Simulation summary

monoclinic Li5GaGe2O8 (Pc), pair: Ga Li by a learned potential, in random cells that it relaxed and DFT didn't => ordering energy ΔE_ord from a machine-learned interatomic potential, in cells optimised with that potential and not with DFT 33 meV per atom